Simulation summary

r2SCAN+rVV10 run on acetylacetone (enol) adsorbed on bare monoclinic WO3(001), molecular adsorbate, areal density 0.92 nm⁻² finished: distortion energy of the surface on adsorption = 0.30 eV, adsorbate distortion energy = 0.12 eV, interaction energy between the deformed adsorbate and the deformed surface = -1.84 eV, change in nonlocal dispersion energy on adsorption = -0.46 eV
rev-vdW-DF2 run on SiClOCH(CH2N(CH3)2)(CH3) fragment on Ni–Si-terminated NiSi (111) finished: net Bader charge of the adsorbate = -0.17 e, Δφ on adsorption at 1.16 nm² per adsorbate = -0.91 eV, largest harmonic frequency of the adsorbed species = 3050 cm-1
r2SCAN-D4/SMD//B3LYP-D4 run on wet-etch step in which aqueous HF2⁻ cleaves Si(OH)F2-H at the Si-H bond, 3 extra explicit H2O, [etchant] = 1 M, associative pathway (remark: this method missed its lab check; the change with temperature is unreliable) finished: log10(k_Eyring/s⁻¹) per bond at 80 °C with 1 mol/L etchant = 6.8
DFT-r2SCAN run on amorphous indium-zinc oxide (1:2 In:Zn), O atom (bonded to 3 In and 1 Zn; 3.39 Å from the defect) at an O vacancy holding two H (charge 0; as two H on metals; the missing O was bonded to 4 In; nearest metals In at 2.3 Å, In at 2.6 Å, In at 2.6 Å, In at 2.8 Å and Zn at 3.0 Å) (remark: such values missed their lab check; a learned potential made the glass) finished: C_Q (e²qQ/h) of ¹⁷O = 2.31 MHz, EFG tensor asymmetry = 0.73